Calculated properties

A neutral Se vacancy (site 6 of 7) in ordered MoVSe3.5Te0.5 (#8) (supercell of 24 atoms) was studied in r²SCAN+rVV10 (remark: doubtful), where its N(E) within ~0.4 eV of EF equals 0.247 states/eV per atom, its total spin magnetic moment of the cell equals 0.017 μB and its max. atomic spin moment ms equals 1.088 μB.

ordered WSe0.5Te1.5 (#26) was studied in DFT-HSE06, where its computed Eg^dir equals 1.328 eV.

The (010) surface of Hf2IrPd (Cmcm) (9.6 Å film) was studied in r²SCAN+SOC, where its N(E) within ~0.2 eV of EF equals 0.795 states/eV per atom.

Within DFT-PBEsol, IrPt3 (Pm-3m) is found to have a N(E) within ~0.4 eV of EF of 1.400 states/eV per atom.

Within DFT-HSE06, the (110) surface of CdHgS2 (I-42d) (8.3 Å film) is found to have a computed bandgap energy of 2.03 eV.

MnFe2Al (F-43m) was studied in DFT-r2SCAN, where its N(E) within ~0.4 eV of EF equals 0.903 states/eV per atom and its spin polarisation in the vicinity of the Fermi level equals -0.44 %.

La3In2Ga2 (#12) was studied in PET-OMat-S (machine-learned potential), where its formation energy per atom equals -0.57 eV/atom.

HfZrCS (#160) was studied in DFT-HSE06, where its computed bandgap energy equals 0.00 eV.

LiV3O8 (P21/m) was studied in DFT-HSE06, where its unit cell dimension a equals 6.779 Å, its b equals 3.542 Å and its c-axis length equals 11.76 Å.

ordered W0.75Mo0.25C (#187) was studied in DFT-PBEsol, where its N(E) within ~0.2 eV of EF equals 0.163 states/eV per atom, its modulus of rigidity (Hill average) equals 287.4 GPa, its aggregate Young's modulus Y (VRH) equals 695.7 GPa, its C11 equals 717.9 GPa, its C12 equals 234.6 GPa and its C13 equals 188.6 GPa.

Cr replacing Pt in a sheet of MnPt3O8 (on 1 of 9 sublattice sites) was studied in r²SCAN+rVV10, where its total spin magnetic moment of the cell equals 11 μB and its max. atomic spin moment ms equals 2.769 μB.

the (100) PtB surface (#139) (3.8 Å slab) was studied in DFT-r2SCAN, where its average nearest-neighbor distance equals 1.851 Å, its film thickness measured between the outermost atomic centers equals 1.871 Å and its minimum nearest-neighbour distance equals 1.649 Å.

the (100) In2Se5 surface (#87) (3.6 Å slab) was studied in BLYP+D3 (remark: doubtful: it includes the strain energy of another functional's geometry), where its γ_surf equals 0.55 J/m².

Within DFT-r2SCAN, Tl replacing In in Mn2InTaO6 (#146) (on 1 of 4 sublattice sites) is found to have a total spin magnetic moment of the cell of 0.000 μB and a max. atomic spin moment ms of 4.317 μB.

Within DFT-r2SCAN, neutral antisite Fe on the Ga sublattice in Fe2NiGa (#216) (relative to the pure elements, supercell of 32 atoms) is found to have an energy of formation of 0.51 eV.

In4Sn3O12 (#1) was studied in r²SCAN+rVV10 (remark: doubtful: it includes the strain energy of another functional's geometry), where its formation energy per atom equals -1.95 eV/atom.